Calculated properties

rev-vdW-DF2 run on dissociation step *Ru(CH2CHCHCH)(CO)3 → *Ru(CO)3 + *CH2CHCHCH on the (0001) facet of Ru (remark: the barrier may be far too high, as the path may not begin at the reactant's lowest pose) finished: Ru-C distance in the transition state (breaking bond) = 2.83 Å, magnitude of the transition state's imaginary frequency (rigid slab) = 31 cm-1, net Bader charge on the adsorbate in the transition state = -0.78 e, zero-point correction to the forward barrier = 0.03 eV